DFT results

[DFT (r2SCAN)] Y3PSe2 (space group C2/m): lattice constant a = 7.006 Å, lattice constant b = 4.045 Å, lattice constant c = 9.992 Å, density = 5.344 g/cm³, mean distance to the nearest neighbour = 2.829 Å, mean distance from P to its 6 nearest neighbours = 2.781 Å
[hybrid DFT (HSE06)] AgGaSnSe4 (space group I-4): calculated smallest direct gap = 1.856 eV
[PET-OMAD-S (machine-learned potential)] Ta3Ru (space group Fm-3m): volume = 16.4 Å³/atom
[SevenNet-l3i5 (machine-learned potential)] Ba3GaO4F (space group I4/mcm): lowest optical phonon at the zone centre (negative if imaginary) = 24.90 cm⁻¹
[MS-B86bl] W2Al3 (space group P4/m): volume = 15.2 Å³/atom
[DFT (LDA)] ZnHg2S3 (space group Cc) (remark: doubtful: it includes the strain energy of another functional's geometry): formation energy = -0.59 eV/atom
[hybrid DFT (HSE06)] Ga7P5As2 (space group R3m): calculated smallest direct gap = 1.893 eV
[DFT-PBEsol] CaMgYZn (space group P4mm): mean Fermi velocity = 2.913 10⁵ m/s, shear modulus (Hill average) = 22.35 GPa, Young's modulus (Hill average) = 56.32 GPa, elastic constant C11 = 64.45 GPa, elastic constant C12 = 25.82 GPa, elastic constant C13 = 32.56 GPa
[DFT-PBEsol] PtPdNi2Si2 (space group P4mm), -0.8% uniaxial strain along [001]: phonon-limited resistivity at 300 K = 10.8 μΩ cm
[optB88-vdW] Ti2Co3NiAl6 (space group I4mm): calculated band gap = 0.00 eV
[DFT-PBEsol] CaLa2Zn3 (space group P4/mmm): lowest optical phonon at the zone centre (negative if imaginary) = 65.20 cm⁻¹
[HSE06+BSE] CaSnAs2O8 (space group C2/m): binding energy of the lowest direct exciton = 0.713 eV, energy of the lowest bright exciton = 3.734 eV, refractive index at 589 nm with excitons = 1.816
[r2SCAN+SOC] HfRhPtZn (space group I-4m2): volume = 15.5 Å³/atom
[DFT-PBEsol] CdZn4Se4Te (space group R3m): formation energy = -0.55 eV/atom
[DFT-PBEsol] V4AlMo3 (space group Fmmm): calculated band gap = 0.00 eV
[PET-MAD-S 1.6 (machine-learned potential)] LaO2 (space group P-1): lowest optical phonon at the zone centre (negative if imaginary) = 34.82 cm⁻¹